We ran r2SCAN+rVV10 on AlInCu₂Te₂Se₂ (space group #5) and found that its bulk modulus B0 is 61 GPa. When MnAgF₆ (space group #2) is calculated with r2SCAN+U, the bulk modulus B0 is 34 GPa. We ran r2SCAN+U+rVV10 on NiSO4 (space group Cmcm) and found that its bulk modulus B0 is 99 GPa. When SnSc₃N₂ (space group #194) is calculated with DFT (r2SCAN), the bulk modulus B0 is 138 GPa. We ran DFT (r2SCAN) on Pt₈La₃Sr (space group #160) and found that its bulk modulus B0 is 150 GPa. When NiNb₃ (space group #223) is calculated with DFT (r2SCAN), the bulk modulus B0 is 191 GPa. We ran DFT (r2SCAN) on CaGeN (space group #129) and found that its bulk modulus B0 is 89 GPa. We ran DFT (r2SCAN) on IrFe (space group #221) and found that its bulk modulus B0 is 258 GPa. When Cd₅Pd₆Y (space group #10) is calculated with DFT (r2SCAN), the bulk modulus B0 is 118 GPa. We ran r2SCAN+rVV10 on Bi₂Pb₅S₈ (space group #164) and found that its bulk modulus B0 is 46 GPa. We ran DFT (r2SCAN) on InPd₂Ca₂ (space group #15) and found that its bulk modulus B0 is 64 GPa. When LaCO (space group #12) is calculated with r2SCAN+rVV10, the bulk modulus B0 is 97 GPa.